DFT results

- clean Si(111)-2×2 with adatoms, band of the Si-Si stretch of SiH3 bonded to Si (mixed with the motion of the slab's own bonds; one mode per cell) at the reacting site after the step SiH4(g) → SiH3* + H* (at an adatom and the nearest rest atom (bare Si and bare Si)), 1.5 nm² cell: DFT-PBEsol (remark: the product may have lower forms) mean length of the stretching bonds 2.339 Å
- (101) surface of α-cristobalite SiO2 with 4.9 Q³ silanols/nm², band of the Hf-Cl stretch of Cl bonded to Hf (one mode per cell) at the reacting site after the step Hf-O-H* + HfCl4 → Hf-O-HfCl3* + HCl (earlier: HfCl4 binds at O-H and loses Cl as HCl, then H2O replaces the grafted group's Cl with OH, releasing HCl (three times)), 1.6 nm² cell: rev-vdW-DF2 (remark: the product may have lower forms) mean length of the stretching bonds 2.395 Å